ordered Ba2Zr0.5Ti0.5SnO6 (I4/mmm, #139) by PBE (remark: doubtful: it includes the strain energy of another functional's geometry) => ΔE_mix vs. P4/mmm Ba2TiSnO6 and P4/mmm Ba2ZrSnO6 -1.012 meV per atom